LDA on r2SCAN+rVV10 geometries run on freestanding (101)-oriented Hf0.5Zr0.5O2 thin film 4 cation layers thick, cut from the ferroelectric orthorhombic Pca2_1 phase, polar axis along c, alternating Hf and Zr planes, 1 OH⁻ adsorbed on the positive surface and 1 H⁺ on the negative surface per 37 Å² cell (remark: not checked against measurements) finished: surface energy per unit area (mean of both faces, relative to the crystal and free H2O at 0 K) = 1.34 J/m2, energy measured from the monoclinic (P21/c) bulk and a reservoir of free H2O at 0 K = 813.6 meV per cation, energy of the parent bulk crystal relative to the bulk monoclinic (P21/c) phase = 43.3 meV per cation, H2O adsorption energy per pair of charges placed on the faces, relative to the clean slab (negative if exothermic) = -2.642 eV
HSE06 ΔSCF on r2SCAN+rVV10 geometries run on H-terminated Si(111) (one H per top-layer Si atom), surface Si atom (bonded to 4 Si; 0.8 Å below the surface's top heavy atom; one of 9 alike) finished: vacuum-referenced Si 2p3/2 core-level binding energy calibrated against one experimental peak = 104.06 eV, Si 2p3/2 relative binding energy (substrate line set to zero) = 0.00 eV
rev-vdW-DF2//r2SCAN+rVV10 run on clean (100) surface of TiN, reaction Ru(EtCp)(dmpd) → Ru(EtCp)* + dmpd* (Ru(EtCp)(dmpd) = (2,4-dimethylpentadienyl)(ethylcyclopentadienyl)ruthenium) at a full inhibitor layer of butanethiol (bound by BuSH → C4H9S* + ½ H2; 5.6 per nm²), less one molecule per cell,, surface cell area 1.78 nm² (remark: not checked against measurements; from a constrained structure, not a true saddle; its electronic state is in doubt; the inhibitors move aside, over an unknown barrier; the reference layer relaxed to a lower form) finished: ΔE‡ (from the adsorbed state) = 8.74 eV
transition-state theory on optB88-vdW//r2SCAN+rVV10 run on bare Ru(0001), reaction thiophene → C4H4S* (with its ring open), 1.01 nm² cell, gas at 10 Pa (remark: r2SCAN+rVV10 missed its lab check on sticking probabilities) finished: Arrhenius activation energy at 250 °C, relative to the adsorbed state = 0.22 eV, log10(k/s⁻¹) from the adsorbed state at 250 °C = 11.4, log10 k_r (reverse reaction, k_r in s⁻¹) at 250 °C = 2.0, log10 of the reaction probability per impingement at T = 250 °C = 0.0
a mean-field microkinetic model on rev-vdW-DF2 (worse than guessing on published processes) run on thermal ALD of Al3Sc on Al/Sc-terminated Al3Sc(111) from Sc(MeCp)3, then AlCl3, then H2, doses: 10 Pa for 2 s then 100 Pa for 10 s then 100 Pa for 10 s, with 5 s purges (remark: this model missed its lab check; growth from the precursor alone may be false; the precursor already loosens a ligand as it lands; the model has no sink for the precursor's carbon, so any that stays limits growth; saturation is unsure, as dense layers rebuild the surface; no growth of Al3Sc, with solid C favoured; that may be false, as this functional puts deposition too far uphill; not yet steady) finished: net Al loading per cycle at T = 200 °C = -0.035 atoms/nm², net Sc loading per cycle at T = 200 °C = -0.012 atoms/nm²
r2SCAN ΔSCF on r2SCAN+rVV10 geometries run on bare RuAl (110) substrate, surface Al atom (bonded to 6 Ru and 4 Al, and to Cl of the adsorbate; level with the adsorbate-free surface's top heavy atom) beside reacted SiH2Cl2 (split into ClSi (on Ru), 2 × H (on Ru) and Cl (on Al and Ru)), adsorption density 1.00 nm⁻² (remark: its lab check passed, but had no case like this; other products may be lower) finished: Al 2p3/2 relative binding energy (substrate line set to zero) = 1.02 eV, initial-state component of the Al 2p3/2 binding energy shift with respect to the substrate line = 1.04 eV, relaxation contribution to the Al 2p3/2 chemical shift with respect to the substrate peak = -0.02 eV
ωB97M(2) with measured sublimation enthalpies and rev-vdW-DF2's formation energy of the solid run on the reaction 5 Al(N(CH3)2)3(g) + TiCpCl3(g) → TiAl2(s) + 3 AlCl(g) + 15 CH3NCH2(g) + 5/2 C2H2(g) + 15/2 H2(g) (remark: the same calculation in ωB97M-V missed its lab check) finished: reaction enthalpy at 298 K = 30.03 eV
DD-RSH-CAM run on rhombohedral MoS2, Mg interstitial defect (remark: a lower state may be missing; a less sure level; may be too deep; a charge may not be stable; this method missed its lab check) finished: E(+/2+) - E_VBM = 0.97 eV, E_CBM - E(+/2+) = 0.41 eV, E(0/+) - E_VBM = 1.16 eV, E_CBM - E(0/+) = 0.22 eV
r²SCAN run on a-InZnO (In:Zn = 2:1), O atom (bonded to 4 In; 3.04 Å from the defect) at an O vacancy holding one H (charge +1; as H on metal; the missing O was bonded to 4 In; nearest metals In at 2.1 Å, In at 2.2 Å, In at 2.6 Å, In at 3.0 Å and In at 3.5 Å) (remark: such values missed their lab check; a learned potential made the glass) finished: ¹⁷O quadrupolar coupling constant C_Q = -2.22 MHz, η_Q = 0.75
DD-PBE0 on HSE06 geometries run on InGaZnO4 in P2/m, no. 10, complex of substitutional N on the O site and an O vacancy, Ga and Zn ordered in rows, charge 0, spin 1/2, on the O site with 2 Ga and 2 Zn at a mean 1.99 Å and the O site with 2 Ga and 2 Zn at a mean 2.03 Å, about C1 symmetry, nucleus: In with 6 O at 2.15 to 2.23 Å, 3.64 Å from the atom with the most spin (remark: this charge is never the stable one; the isotropic part lacks core polarization) finished: ¹¹⁵In isotropic hyperfine constant = 77.7 MHz, axial hyperfine parameter b for indium-115 (with A∥ = a + 2b) = 2.13 MHz
GGA-PBEsol run on CoAl in Pm-3m, free-standing 1.26 nm diameter [111] nanowire, 54 atoms per repeat, as Al27Co27 (remark: functionals differ widely on its moments) finished: largest local magnetic moment on any atom = 0.59 Bohr magnetons, algebraically smallest magnetic moment on any atom (largest moment defined as positive) = -0.01 Bohr magnetons, Σμ_i over all atoms in the 54-atom cell = 7.98 Bohr magnetons
harmonic transition-state theory on r2SCAN+rVV10//rev-vdW-DF2 run on the reaction Pt(CH3)(CO)2* → Pt(CH3)(CO)* + CO* on Si-terminated PtSi(011) (axes b < a < c) (remark: the same calculation in rev-vdW-DF2 missed its lab check on barriers; a pose with a barely broken bond is lower) finished: common logarithm of the rate constant of the back reaction in s⁻¹ per site, at 300 °C and unit coverages = 8.1
HSE06 on r2SCAN geometries run on amorphous In-Zn oxide (In:Zn = 5:1), O atom (bonded to 3 In and 1 Zn; 3.75 Å from the defect) at interstitial H (charge -1; as a hydroxyl; nearest metals In at 2.7 Å, In at 2.8 Å, In at 2.8 Å, In at 2.8 Å and In at 2.9 Å) (remark: such values missed their lab check; a learned potential made the glass; metals trap two of the electrons, and in HSE06 such forms are almost never as stable as charge +1; includes a lasting rearrangement of the glass; the sign means little, as η is near 1) finished: ¹⁷O quadrupolar coupling constant C_Q = 3.56 MHz
r2SCAN + Landauer transport run on the fcc Cu(111) / fcc Rh(111) junction, listed from the bottom up, coherent, strained by up to 3.1%, close-packed rows parallel (remark: this method missed its lab check; an idealized interface) finished: area-normalized resistance = 0.380 fΩ m², ⟨R⟩ for electrons impinging from the bottom Cu lead = 14.0 %, mean reflection coefficient for electrons arriving from the top Rh layer = 58.5 %, G/A (Landauer) = 0.9545 ×10¹⁵ S/m²
r2SCAN+rVV10 run on NbCl5 adsorbed at the bare (0001) face of α-Al2O3, molecular adsorption, coverage 0.73 nm⁻² (remark: not checked against measurements; at best metastable, as a reacted form is lower in r2SCAN+rVV10) finished: adsorption energy (negative if bound) = -3.01 eV
PBEsol (partly with r2SCAN force constants) + T-matrix and Boltzmann transport run on wurtzite GaN in P6_3mc, no. 186, substitutional As on the N site, 1 × 10²⁰ cm⁻³ defects in the +1 charge state, 1 unpaired electron each, excluding scattering by free carriers (remark: the same calculation in r2SCAN missed its lab check on dopants that give free carriers; the defect's scattering is probably a little low; leaves out scattering by the defect's spin or reorientation; rough, as its electronic state depends on the k-points; sensitive to a small gap between the defect's levels) finished: average inverse phonon lifetime due to defects at 1 THz = 0.31 ns⁻¹, average inverse phonon lifetime due to defects at 1.5 THz = 1.9 ns⁻¹, average inverse phonon lifetime due to defects at 2 THz = 8.5 ns⁻¹, average inverse phonon lifetime due to defects at 3 THz = 190 ns⁻¹, average inverse phonon lifetime due to defects at 4 THz = 98 ns⁻¹, average inverse phonon lifetime due to defects at 6 THz = 75 ns⁻¹
harmonic transition-state theory on rev-vdW-DF2 run on AlFI2* -> AlI2* + F* on γ-TiAl(110) with Al termination (remark: this method missed its lab check on barriers) finished: log10 k_fwd (s⁻¹) at 200 °C = 7.6, log10 k_fwd (s⁻¹) at 300 °C = 8.5, log10 k_fwd (s⁻¹) at 400 °C = 9.2, common logarithm of the rate constant of the back reaction in s⁻¹ per site, at 300 °C and unit coverages = 10.9, reactive sticking coefficient at 300 °C (log10) = 0.0
B2GP-PLYP-D3(BJ)//ωB97X-D3(BJ) run on dissociative ionization of gaseous CH2(SiH3)2 into SiH3CHSiH3 + H⁺ + 2 e⁻ by electron impact, parent molecule: 1,3-disilapropane (remark: not checked against measurements) finished: thermochemical threshold E_th(0 K) = 17.70 eV
r2SCAN+rVV10 run on (2×1)-reconstructed Ge(100) surface with each dimer atom capped by a single H, etch step (*Ge)GeF3 + HCl(g) → *GeH + GeClF3(g) (HCl breaking the last Ge-Ge back bond; once the site has reacted with 2 HF), cell area 1.28 nm² finished: ZPE correction to E_ads (before reaction) = 0.04 eV
HSE run on three-coordinated Si dangling-bond site (all three neighbours Si) near the interface of HfO2/SiO2 on a Si(001) substrate, 0.6 Å into the Si from interface 4, the lower (001) face of Si against SiO2, total charge 0, reaction: Si• + H2O → Si-OH + H (remark: one path at one site in one model; the released atom ends up bonded, not free; not checked against measurements) finished: initial-state energy relative to the isolated neutral dangling bond and gas-phase H2O = 0.14 eV, transition-state energy, E_TS, with the bare neutral dangling bond and H2O in the gas phase as the energy zero = 1.35 eV, E_FS − E(DB⁰) − E(H2O, gas) = 0.47 eV
rev-vdW-DF2 run on *SiHCl → *SiCl + *H on the Ni/Si-terminated NiSi(111) facet (remark: not checked against measurements) finished: reaction energy E_rxn, non-interacting separate adsorbates = -0.83 eV
r²SCAN run on Cu in Fm-3m, no. 225, cleavage along a (111) plane doped with Li at Cu sites, 4.52 Li atoms/nm² (1 per 4 primitive surface cells), charge-neutral supercell, cleaved between atomic layers 2.06 Å apart finished: tensile stress across the cleavage plane when rigidly opened by 0.25 Å = 16.9 GPa, tensile stress across the cleavage plane when rigidly opened by 0.45 Å = 20.4 GPa, tensile stress across the cleavage plane when rigidly opened by 0.52 Å = 20.6 GPa, tensile stress across the cleavage plane when rigidly opened by 0.65 Å = 20.0 GPa, tensile stress across the cleavage plane when rigidly opened by 0.9 Å = 17.1 GPa, tensile stress across the cleavage plane when rigidly opened by 1.4 Å = 10.3 GPa
DFT-LDA run on perovskite SrTiO3 with 1 Zn for Sr in 4 formula units, stress-free, space group Pm, pseudocubic axes a ≤ b ≤ c (remark: the same calculation in PBEsol on the r2SCAN+rVV10 structure missed its lab check) finished: electronic contribution to the permittivity along a = 6.29, high-frequency dielectric constant along b = 6.04, optical permittivity ε_∞ along c = 5.52
r2SCAN+rVV10 run on AlN:B (4.17 cat%), layered hexagonal structure with the layers fixed flat, wz (0001) in-plane lattice, ε_∥ = +3%, 1 SQS, Al46B2N48 finished: average AIM (Bader) charge of Al = 2.53 e, average AIM (Bader) charge of B = 2.27 e, average AIM (Bader) charge of N = -2.52 e